Simulation summary

Compound	Case	Method	Remark	Harmonic normal-mode frequency [cm⁻¹]
pristine Si(001)(2×1)	band of the antisymmetric Si-H stretch of SiH3 bonded to Sn (one mode per cell) at the reacting site after the step SiH4(g) → SiH3* + H* (at the two atoms of one dimer (bare Si and bare Sn)), A_cell = 2.4 nm²	GGA-PBEsol	the product may have lower forms	2165
Q³ α-cristobalite SiO2(101) surface (4.9 SiOH nm⁻²)	band of the O-H stretch of weakly hydrogen-bonded OH bonded to Si (one mode per cell) at the reacting site after the step O-H* + SiMe2(NMe2)2 → O-SiMe2(NMe2)* + HNMe2, A_cell = 1.6 nm²	rev-vdW-DF2	such values missed their lab check in r2SCAN+rVV10; the product may have lower forms	3553